DFT (LDA) predicts that zb-AlN:Be,Si with Be on 4.17% and Si on 4.17% of cation sites (relaxed lattice parameters and positions (zero stress), one Al44Be2Si2N48 SQS, no configurational averaging) (remark: the same calculation in HSE06 missed its lab check) has a calculated band gap Eg (counting any defect levels) of 2.7 eV.